1. Ga3YN4 (Amm2): DFT (PBEsol) crystal density 5.678 g/cm3, average nearest-neighbour interatomic distance 1.981 Å, cell parameter a 3.310 Å, cell length b 6.704 Å, c 9.332 Å, average nearest-neighbor distance at the 4-coordinate Y site 2.164 Å
2. GaBN₂ (P3m1, no. 156): DFT (PBEsol) crystal density 5.269 g/cm3, average nearest-neighbour interatomic distance 1.651 Å, cell parameter a 2.873 Å, c 4.784 Å, average nearest-neighbor distance at the 4-coordinate B site 1.681 Å
3. B₂AsSb (P3m1, no. 156): DFT (PBEsol) crystal density 5.752 g/cm3, average nearest-neighbour interatomic distance 2.121 Å, cell parameter a 3.528 Å, c 5.847 Å, average nearest-neighbor distance at the 4-coordinate B site 2.172 Å
4. Pb₂MgSn₂Te₅ (P4mm, no. 99): r2SCAN meta-GGA crystal density 6.903 g/cm3, average nearest-neighbour interatomic distance 3.112 Å, cell parameter a 4.441 Å, c 16.03 Å, average nearest-neighbor distance at the 6-coordinate Mg site 3.119 Å
5. zinc(II) sulfide (ZnS) (P4₂/mnm, no. 136): DFT (PBEsol) crystal density 3.991 g/cm3, average nearest-neighbour interatomic distance 2.296 Å, cell parameter a 6.523 Å, c 3.812 Å, average nearest-neighbor distance at the 4-coordinate S site 2.327 Å [measured: ZnS (wurtzite, P63mc): density 4 g/cm³ (specific gravity)]
6. Li₂AuCl₃ (P3̄m1, no. 164): DFT (PBEsol) crystal density 4.925 g/cm3, average nearest-neighbour interatomic distance 2.583 Å, cell parameter a 3.660 Å, c 9.219 Å, average nearest-neighbor distance at the 6-coordinate Li site 2.554 Å
7. 6H-zinc monoselenide (P6₃mc, no. 186), P63mc symmetry prior to optimization: DFT (PBEsol) crystal density 5.346 g/cm3, average nearest-neighbour interatomic distance 2.441 Å, cell parameter a 3.985 Å, c 19.56 Å, d_min(Zn–any atom) 2.440 Å [measured: ZnSe (F-43m): density 5.26 g/cm³ (theoretical density)]
8. InGaNAs (P3m1): DFT-LDA crystal density 6.218 g/cm3, average nearest-neighbour interatomic distance 2.111 Å, cell parameter a 3.708 Å, c 6.132 Å, average nearest-neighbor distance at the 4-coordinate N site 2.150 Å